Calculated properties

* tetragonal Nb-Mn-Cu compound Nb2MnCu9 (P4/mmm), keeping the Nb2MnPt9 lattice: HSE06 magnetic moment per atom 0.86 μB per atom
* SrBiFeNbO6 (R3), -1.5% biaxial strain in the (0001) plane: PBE0-1/3 magnetic moment per atom 0.40 μB per atom